Simulation summary

r²SCAN gives NaIrSSe in R3m a heat of formation of -0.77 eV/atom.
SevenNet-l3i5 (machine-learned potential) predicts that LaPd<sub>2</sub>GeSi in I4mm has a heat of formation of -0.91 eV/atom.
optB86b-vdW gives NbTi<sub>3</sub>C<sub>2</sub>Si<sub>2</sub> in Pmm2 (remark: doubtful: it includes the strain energy of another functional's geometry) a heat of formation of -0.32 eV/atom.
r2SCAN+D3(BJ) gives Na2MgZrS4 in P2/m (remark: doubtful: it includes the strain energy of another functional's geometry) a heat of formation of -1.79 eV/atom.
AM05 predicts that ordered Ba<sub>0.5</sub>Sr<sub>0.5</sub>Si<sub>2</sub> in F-43m has a heat of formation of -0.26 eV/atom.
MACE-MPA-0 (machine-learned potential) predicts that Sc<sub>2</sub>HfCu in P4/mmm has a heat of formation of -0.12 eV/atom.
r²SCAN gives SnCuGe in F-43m a heat of formation of 0.17 eV/atom.
TM gives Ga<sub>6</sub>AlSb<sub>7</sub> in I-4m2 (remark: doubtful: it includes the strain energy of another functional's geometry) a heat of formation of -0.08 eV/atom.
MS-B86bl predicts that ordered AlP<sub>0.8</sub>As<sub>0.2</sub> in I-4m2 has a heat of formation of -0.65 eV/atom.
SevenNet-l3i5 (machine-learned potential) predicts that Cr<sub>3</sub>Ru in Immm has a heat of formation of 0.04 eV/atom.
AM05 gives ordered In<sub>0.75</sub>Al<sub>0.25</sub>As<sub>0.5</sub>Sb<sub>0.5</sub> in Pmm2 (remark: doubtful: it includes the strain energy of another functional's geometry) a heat of formation of -0.15 eV/atom.
PBEsol gives ordered Sc<sub>0.25</sub>In<sub>0.25</sub>Ga<sub>0.5</sub>N in I-4 a heat of formation of -0.67 eV/atom.